{"compound": "β-Si3N4(0001) with 6.0 NH2 and 6.0 NH per nm²", "system": "N atom (in C6H18N3Si; bonded to 2 C and Si; one of 3 alike) of the adsorbed product of the step N-H* + SiH(NMe2)3 → N-Si(NMe2)3* + H2, coverage 0.67 per nm²", "method": "PBEsol ΔSCF on r2SCAN+rVV10 geometries", "remark": "its lab check passed, but had no case like this; the product may have lower forms", "N 1s BE (vs. E_vac of the adsorbate-free surface, one-point calibration to experiment) [eV]": 402.67, "N 1s BE shift from the substrate signal [eV]": 2.12}